[r2SCAN+rVV10//rev-vdW-DF2] atomic carbon adsorbed on rhodium (111) with CHC preadsorbed at 4.0 per nm², supercell area of 1.01 nm² (remark: the same calculation in rev-vdW-DF2 missed its lab check on clean surfaces; the surface itself rearranges; the layer rearranges into a lower form than its reference; the slab's lower magnetic state isn't used): reaction energy of formation from gaseous CH4 and gaseous H2 = 1.81 eV, ΔΔE_ads vs. clean surface (positive = weaker binding) = 0.41 eV
[RPBE//rev-vdW-DF2] MoHOF3/Mo(110) (remark: the same calculation in rev-vdW-DF2 missed its lab check; some starts fell apart, so it may be short-lived): energy of formation from Mo(s), HF(g), H2O(g) and H2(g) = -2.83 eV